{"formula": "Ti₃PtSi₄", "sg": "Pm, No. 6", "case": "+2% biaxial strain in the (001) plane", "xc": "PBEsol", "maximum first-shell bond length around silicon [Å]": 2.749, "strain perpendicular to the (001) plane [%]": -2.687}